Calculated properties

DD-PBE0 predicts that diffusion of the O self-interstitial in bulk corundum Al2O3 (defect charge state -2) (remark: not checked against measurements; no finite-size charge correction) has an energy barrier for migration of 0.52 eV. DFT-PBEsol gives the Ir adatom on MnP-structured IrSi(011) with Si termination (most stable termination, unreconstructed) (remark: the same calculation in r2SCAN missed its lab check on pure metals' adatoms; the perfect crystal would probably distort at 0 K; the crystal distorts easily, so it may depend on the cell) a migration barrier across [100] of 1.52 eV. DFT-PBEsol gives the Al adatom on fcc Al(100) (in a larger cell of 175 sites, ideal cut) (remark: the same calculation in r2SCAN missed its lab check) a migration energy E_m of 0.40 eV. DFT (r2SCAN) predicts that titanium-vacancy-assisted migration of titanium-site silver in α-Ti [P63/mmc, hexagonal] (path: the lowest for long-range travel within one plane) has a diffusion energy barrier of 0.84 eV. DFT (r2SCAN) gives Si_i migration in CW [P-6m2, hexagonal] (remark: not checked against measurements) a migration barrier within the (001) plane of 2.95 eV, an upper-bound activation energy for migration in three dimensions of 5.96 eV and a solution energy at the highest saddle point, relative to bulk Si of 8.50 eV. DFT-PBEsol gives bound pair of Rh vacancies in Rh [Fm-3m, cubic] (remark: the same calculation in r2SCAN missed its lab check on diffusion in compounds, but not in pure metals) a diffusion energy barrier of 1.00 eV, a diffusion activation energy Q (E_f + E_m) of 5.06 eV and a migration barrier E_m (reference: lowest metastable intermediate on the minimum-energy path) of 0.92 eV. RPBE on r2SCAN geometries predicts that vacancy-mediated migration of gallium in Al3Ti [I4/mmm, tetragonal] (replacing aluminum, with an aluminum-site vacancy as its partner) (remark: not checked against measurements; an upper bound; activation energies built on it missed their lab check) has a migration barrier within the (001) plane of 0.86 eV, an upper-bound activation energy for migration in three dimensions of 1.14 eV and an E_saddle,max (solute hops) − E_min (solute–vacancy pair) of 0.69 eV. hybrid DFT (HSE06) predicts that Si_i migration in monoclinic HfO2 (path: the lowest for long-range travel within one plane, charge +4) (remark: not checked against measurements) has a diffusion energy barrier of 2.51 eV, a migration volume (positive if pressure raises the barrier) of -3.3 Å^3, a biaxial strain sensitivity of the activation energy for migration, (001) plane, tension positive of -86 meV/% and a slope of the hopping barrier versus tensile strain for uniaxial loading along [100] of 141 meV/%.